First-principles data

crystal & method & remark & log10 of the thermal desorption rate constant k_des in s⁻¹ at 200 °C & log10 of the thermal desorption rate constant k_des in s⁻¹ at 300 °C & log10 of the thermal desorption rate constant k_des in s⁻¹ at 400 °C \\
\hline
adsorbed C6H6 on Mo(321) & detailed balance with unit sticking on optB88-vdW//rev-vdW-DF2 & the same calculation in rev-vdW-DF2 missed its lab check on binding energies & -7.6 & -3.3 & -0.4 \\